DFT results

Q: What does r2SCAN give for an O atom (bonded to 1 Ga and 2 Zn; 3.34 Å from the defect) at interstitial H (charge +1; as a hydroxyl; nearest metals Zn at 2.4 Å, Zn at 2.4 Å, In at 2.6 Å, Zn at 2.7 Å and In at 2.9 Å) in a-InGaZnO4 obtained at a quenching rate of 3 K ps⁻¹ (remark: such values missed their lab check; a learned potential made the glass)?
A: The ¹⁷O C_Q is 5.09 MHz and the electric field gradient asymmetry parameter is 0.40.